With PBEsol, we obtain for an isolated sheet of VSnSe4 in No. 12 (2 monolayers) a workfunction of 5.37 eV. With PBEsol, we obtain for a (110) slab of Ru2Pt in No. 12 (5.2-Å-thick slab) a workfunction of 4.75 eV. Calculations on the (110) surface of LaB5P in P4mm (8.9 Å film) with revPBE yield a workfunction of 3.69 eV. Calculations on a (100) slab of HfTiSi2 in No. 31 (7.4-Å-thick slab) with r2SCAN yield a workfunction of 3.75 eV. With HSE06, we obtain for a (11-20) surface slab of vanadium monoselenide (approximately 7 Å thick) (remark: not the ground state; doubtful: this k-mesh is coarse for a metal) a workfunction of 4.23 eV. Calculations on the (110) surface of Ni2SiGe in Pmc21 (8.7 Å film) with PBE yield a workfunction of 4.63 eV. With AM05, we obtain for a (111) slab of L12 PdNi3 (4.2-Å-thick slab) a workfunction of 4.87 eV. Calculations on an isolated sheet of 1T-titanium diselenide (2 monolayers) with PBE yield a workfunction of 5.33 eV. With PBEsol, we obtain for a (001) slab of rutile iridium oxide (8.0-Å-thick slab) a workfunction of 5.11 eV. With optB88-vdW, we obtain for the (110) surface of MoGeSi in I4mm (11.6 Å film) a workfunction of 4.36 eV. With r2SCAN, we obtain for a (111) film of Ag (about 9 Å thick, with Cu for the outermost Ag) a workfunction of 4.53 eV. Calculations on a (10-10) slab of Sc2In in No. 194 (8.6-Å-thick slab) with LDA yield a workfunction of 3.90 eV.